Q: What does HSE06 hybrid DFT give for Sr-doped monoclinic HfO2 (P21/c) with 3.12% of cation sites doped, charge-compensating O vacancies on 1.56% of O sites and uncompensated O vacancies on a further 3.12% (fully relaxed, single Hf31SrO61 SQS) (remark: not checked against measurements)?
A: The theoretical bandgap (counting any defect levels) is 1.82 eV.